Computed values

compound  symmetry  functional  remark  energy at which direct absorption first reaches 1 per micrometre [eV]  calculated absorption onset energy minus bandgap [eV]  energy at which direct absorption first reaches 10 per micrometre [eV]  direct absorption coefficient at 589 nm [per μm]  theoretical maximum power conversion efficiency of a 0.5 μm thick solar cell from direct absorption [%]
Bi2Hg3S2Cl8  C2/m  r2SCAN+rVV10 shifted to the HSE06 gap  -  4.12  0.08  4.48  0.00  0.0
CrNiAgF₆  P3̄1c  r2SCAN+U shifted to the HSE06 gap  -  4.85  0.20  5.00  0.00  0.0
Sn₂O₃  R3̄  r2SCAN+rVV10 shifted to the HSE06 gap  -  3.54  0.32  3.85  0.00  1.0
Bi₃Se₅O₁₄F  P2₁  r2SCAN shifted to the HSE06 gap+SOC  -  4.30  0.01  4.46  0.00  0.0
C16H11N3  P-1  r2SCAN+rVV10 shifted to the HSE06 gap  -  3.94  0.06  4.01  0.00  0.1
C30H34P2S2  P1  r2SCAN+rVV10 shifted to the HSE06 gap  -  2.77  0.04  2.77  0.00  5.1
C₆H₁₆Cl₂GeP₂  C2/c  r2SCAN+rVV10 shifted to the HSE06 gap  -  4.72  0.04  4.84  0.00  0.0
Pb₂KBr₅  I4/mcm  r2SCAN shifted to the HSE06 gap+SOC  -  3.34  0.17  3.57  0.00  2.1
Yb₂RaF₈  C2/m  r2SCAN shifted to the HSE06 gap  -  6.44  0.05  7.95  0.00  0.0
PrNa₃I₆  C2  r2SCAN+rVV10 shifted to the HSE06 gap  4f levels left out  4.28  0.23  4.41  0.00  0.0
ZnLiKCl₄  P2₁/m  r2SCAN+rVV10 shifted to the HSE06 gap  -  6.03  0.08  6.72  0.00  0.0
K₂S₂  P6̄2m  r2SCAN+rVV10 shifted to the HSE06 gap  -  4.12  1.55  4.86  0.00  1.8